DFT results

Compound & System & Method & Remark & Initial-state O 1s core-level shift (CLS) from the mean O binding energy in the defect-free film [eV] & Defect-induced initial-state shift in the O 1s binding energy of the same atom [eV] \\
\hline
InGaZnO₄ in the amorphous phase & O atom (bonded to 2 In and 1 Ga; 2.85 Å from the defect) at interstitial H (charge -1; as H on metal; nearest metals In at 1.9 Å, In at 2.2 Å, Ga at 2.6 Å, Ga at 2.6 Å and Zn at 2.8 Å) & r²SCAN & not checked against measurements; a learned potential made the glass; usually not the lowest form at this charge; without the cell's charged background, about 0.2 eV higher per unit of positive charge; with the core hole its sign may differ & 0.04 & -0.13 \\